First-principles data

bare bixbyite Y2O3(111), recoil ejection of O from the surface, kick along the outward normal to the O atom, which has 3 O-Y bonds to the surface and is outermost, 1.94 nm² cell at 0 K, one trajectory after a recoil of 10.19 eV; r2SCAN molecular dynamics; largest force drawing O back toward the surface 4.95 eV/Å; O rise at F_max 1.07 Å; ejection angle from the surface normal as the O clears the surface 13 °; in-plane kinetic energy of O on leaving the surface 0.07 eV; kinetic energy Ek of the slab as the oxygen atom comes free of the surface 0.38 eV; greatest atomic displacement in the substrate at the instant the recoiling O escapes 0.21 Å
bare anatase TiO2(001), recoil ejection of O from the surface, kick along the outward normal to the O atom, which has 2 O-Ti bonds to the surface and lies 0.01 Å below the highest atom, 1.28 nm² cell at 0 K, one trajectory after a recoil of 10.17 eV; r2SCAN molecular dynamics; largest force drawing O back toward the surface 5.14 eV/Å; O rise at F_max 1.16 Å; ejection angle from the surface normal as the O clears the surface 35 °; in-plane kinetic energy of O on leaving the surface 0.35 eV; kinetic energy Ek of the slab as the oxygen atom comes free of the surface 1.58 eV; greatest atomic displacement in the substrate at the instant the recoiling O escapes 0.50 Å